First-principles data

At the r²SCAN+rVV10 level, triclinic Rb2BaCl6 in P-1 shows a mass density of 3.10 g/cm³, an energy above the lowest-energy combination of other phases of 39 meV atom⁻¹ and a cohesive energy of 3.36 eV/atom.

According to DFT-r2SCAN, orthorhombic Ta4BTe8 in Pbam has a mass density of 8.09 g/cm³, an energy above the lowest-energy combination of other phases of -32 meV atom⁻¹, a cohesive energy of 4.80 eV/atom and a N(E_F) of 0.23 per eV per atom.

According to r²SCAN+U, monoclinic Li4Ni3Ti3O7(TeO6)(TeO3) in Cm has a mass density of 4.73 g/cm³ and an energy above the lowest-energy combination of other phases of 47 meV atom⁻¹.

According to DFT-PBEsol, rhombohedral Sc8Ti9RhB36 in R-3m has a mass density of 4.40 g/cm³, an energy above the lowest-energy combination of other phases of 21 meV atom⁻¹ and a N(E_F) of 0.17 per eV per atom.

Experiment gives Cu2HgGeTe4 (I-42m) a density of 6.743 g/cm³ (tetragonal, calculated from X-ray cell). According to r²SCAN+rVV10, stannite Cu2HgGeTe4 in I-42m has a mass density of 6.70 g/cm³, an energy above the lowest-energy combination of other phases of 1 meV atom⁻¹, a cohesive energy of 2.99 eV/atom and a N(E_F) of 0.03 per eV per atom.

At the r²SCAN+D4 level, rhombohedral PrIrCl in R-3m shows a mass density of 7.85 g/cm³, an energy above the lowest-energy combination of other phases of 41 meV atom⁻¹ and a N(E_F) of 0.33 per eV per atom.

At the DFT-r2SCAN level, tetragonal LaScSi in I4/mmm (without spin polarization) shows a mass density of 4.60 g/cm³, a cohesive energy of 4.88 eV/atom and a N(E_F) of 1.191 per eV per atom.

According to DFT-r2SCAN, orthorhombic SrNiIn4 in Cmcm has a mass density of 7.14 g/cm³, an energy above the lowest-energy combination of other phases of 16 meV atom⁻¹, a cohesive energy of 3.07 eV/atom and a N(E_F) of 0.37 per eV per atom.

Measurements on Mg2GeO4 (Pnma) find a density of 4.029 g/cm³ (olivine, single crystal, 298 K). According to DFT-r2SCAN, orthorhombic Mg2GeO4 in Pnma has a mass density of 4.04 g/cm³, an energy above the lowest-energy combination of other phases of 18 meV atom⁻¹ and a cohesive energy of 5.22 eV/atom.

At the DFT-r2SCAN level, orthorhombic BaSrTa2O7 in Immm shows a mass density of 7.31 g/cm³, an energy above the lowest-energy combination of other phases of -12 meV atom⁻¹ and a cohesive energy of 6.93 eV/atom.

In experiments on Sb2AsS2 (C2/m), the density is 5.21 g/cm³ (pääkkönenite, calculated from X-ray cell). At the r²SCAN+rVV10 level, monoclinic Sb2AsS2 in C2/m shows a mass density of 5.18 g/cm³, an energy above the lowest-energy combination of other phases of -9 meV atom⁻¹ and a cohesive energy of 3.19 eV/atom.

At the r²SCAN+rVV10 level, monoclinic AgZnGaS3 in Cm shows a mass density of 4.56 g/cm³, an energy above the lowest-energy combination of other phases of 22 meV atom⁻¹ and a cohesive energy of 3.57 eV/atom.